{"formula": "In3GaSe3S", "sg": "P3m1, #156", "case": "with -1.5% equibiaxial strain parallel to (0001) in the ordered crystal's frame", "xc": "HSEsol", "calculated largest eigenvalue gap in the neighborhood of the Fermi level [eV]": 1.465, "calculated highest occupied to lowest unoccupied eigenvalue gap [eV]": 1.465}